Computed values

Formula  Symmetry  Method  Remark  Formation energy [eV per atom]  experiment
LiInSn2O6  R3  r²SCAN  -  -1.88  -
Sc4Fe3RuIn4  Imm2  BEEF-vdW  doubtful: it includes the strain energy of another functional's geometry  -0.15  -
BaCu2VS4  I222  PET-OMat-S (machine-learned potential)  -  -0.89  -
BaSrPF  P4/nmm  LDA  doubtful: it includes the strain energy of another functional's geometry  -2.09  -
GaAsO4  I41/amd  LDA  doubtful: it includes the strain energy of another functional's geometry  -1.64  GaAsO4 (P3121): formation enthalpy -240.6 kcal/mol (298 K)
In2Al3AsBi4  R3m  MACE-MPA-0 (machine-learned potential)  -  0.03  -
V3Ag4  P6/mmm  LDA  -  0.25  -
V3AlC2  P63/mmc  HSE06  -  -0.68  -
Ge5Si2C  P3m1  HSE06  -  0.31  -
ordered Ba0.75Sr0.25  I4/mmm  PBEsol  -  0.02  -
PtCuAsS2  Cmc21  HSE06  doubtful: it includes the strain energy of another functional's geometry  -0.49  -
ZnZr3  P6_3/mmc  HSE06  -  -0.05  -
LiSnAs  P6_3mc  PBEsol+D3(BJ)  -  -0.27  -
Hg3Zn5S8  P3m1  r²SCAN  -  -0.67  -
TaMo4VC3  P3m1  PET-OMat-S (machine-learned potential)  -  -0.29  -
CdSnAsSb  R3m  HSE06  doubtful: it includes the strain energy of another functional's geometry  -0.13  -
AgHg2AlSe4  I-42m  PBEsol  -  -0.39  -
WSiGe  P3_212  HSE06  -  -0.04  -
Zn3CdGa2P2N8  P1  HSE06  -  -0.41  -
ZnS2C2O6F6  R-3  r2SCAN+D3(BJ)  -  -1.60  -
Zn4SSeTe2  P3m1  PBEsol  -  -0.52  -
In3Al2GaP6  C2/m  BLYP  -  -0.06  -
Na3H2At  I4/mmm  PBEsol  -  -0.53  -
Cd2Hg3ZnS6  Cm  WC  -  -0.46  -
BeOsSi  I4mm  TM  -  -0.57  -
Al2P2SeS5  Cm  PET-OMAD-S+D3(BJ) (machine-learned potential)  -  -0.56  -
Ba2InGaO5  Ima2  SevenNet-0 (machine-learned potential)  -  -2.24  -
K2CN2  C2/m  MS0  -  -0.52  -
Ti7Ir  Pm-3  optB88-vdW  doubtful: it includes the strain energy of another functional's geometry  -0.22  -
GaAl3PSb3  Pm  r²SCAN  -  -0.31  -
RhAlCu6  P4/mmm  LDA  doubtful: it includes the strain energy of another functional's geometry  -0.08  -
vacancy-ordered double perovskite Cs2ZrBr6  -  rVV10  -  -1.99  formation enthalpy -1665 kJ/mol (298 K)